According to MACE-MPA-0 (machine-learned potential), ZrNbTa2Ge2 in P4mm has a V/N of 18.1 Å^3/atom. At the r2SCAN meta-GGA level, orthorhombic MnAu5Cu6(001) surface in Immm (5.9 Å film) shows a calculated band gap Eg of 0.00 eV. According to rev-vdW-DF2, a La(Ca) center in tetragonal Ca2Zn7Al in P-4m2 (1 in 8) has a N(E) within ~0.4 eV of EF of 0.441 states/eV per atom. At the DFT (PBEsol) level, an Al(Ge) center (site 6 of 7) in triclinic Sn8Ge7Si in P1 (1 in 14) shows a substitution energy of -0.16 eV. At the HSE06 hybrid DFT level, MgCd3S2Se2 in Cm shows a calculated band gap Eg of 1.93 eV. According to DFT (PBEsol), the (100) surface of Ti2C in Pnma (14.9 Å film) has a N(E) within ~0.2 eV of EF of 0.826 states/eV per atom. At the r2SCAN meta-GGA level, the (110) surface of Nb5Se4 in I4/m (7.0 Å film) shows an average nearest-neighbour interatomic distance of 2.650 Å, a separation of the film's two opposite outermost atomic planes of 4.785 Å and a minimum interatomic distance of 2.641 Å. At the r2SCAN+SOC level, monoclinic Sr2AgAl(010) surface in P21/m (11.6 Å film) shows a WF of 2.73 eV. According to r2SCAN meta-GGA, triclinic CdMo11Ir4 in P1 (middle pair) has a N(E) within ~0.4 eV of EF of 0.894 states/eV per atom and a pair interaction energy (negative = attractive) of 0.097 eV. At the DFT (PBEsol) level, monoclinic RbCrCl3(110) surface in C2/c (12.0 Å film) (remark: not the ground state) shows a CBM depth below vacuum of 2.91 eV. At the r2SCAN meta-GGA level, tetragonal NbPd2(110) surface in I4/mmm (4.7 Å film) shows a WF of 4.57 eV. According to HSE06 hybrid DFT, 4H-silver(11-20) surface (4.3 Å film) (remark: doubtful) has a N(E) within ~0.2 eV of EF of 0.388 states/eV per atom.